Simulation summary

PBEsol run on GaAl2BAs4 (space group Pmm2), neutral B-on-Ga antisite, 64-atom cell, from the pure elements finished: defect formation energy = 1.52 eV
HSE06 run on ordered K₁.₅Na₀.₅ZnSn (space group Pm, No. 6), neutral Na vacancy (VNa), pure-element reservoirs, 32-atom supercell (remark: doubtful: it includes the strain energy of another functional's geometry) finished: defect formation energy = 1.09 eV
SevenNet-0 (machine-learned potential) run on ReSrBa₂O₆ (space group C2/m, No. 12), neutral Cu at an interstitial site (Cuᵢ), pure-element reservoirs, 30-atom supercell finished: defect formation energy = 3.03 eV
r2SCAN+SOC run on SnV₃ (space group P4/mmm, No. 123), neutral vanadium antisite on the Sn site, 32-atom simulation cell, V-rich chemical potentials (remark: doubtful: it includes the strain energy of another functional's geometry) finished: defect formation energy = 0.29 eV
HSE06 run on MoNbTa₂Se₈ (space group Imm2, No. 44), neutral interstitial Ta (Taᵢ), pure-element reservoirs, 24-atom supercell (remark: doubtful: it includes the strain energy of another functional's geometry) finished: defect formation energy = -1.13 eV
r2SCAN run on K₂B₂S₇ (space group P1̄, No. 2), neutral K vacancy (VK), pure-element reservoirs, 44-atom supercell finished: defect formation energy = 3.92 eV
r2SCAN run on W₃NbS₆Se₂ (space group P3m1, No. 156), neutral W vacancy (VW) (site 3 of 3), pure-element reservoirs, 48-atom supercell (remark: doubtful: it includes the strain energy of another functional's geometry) finished: defect formation energy = 5.42 eV
PBEsol run on LiLuS2 (space group R-3m), neutral O interstitial, 28-atom cell, from the pure elements finished: defect formation energy = -0.86 eV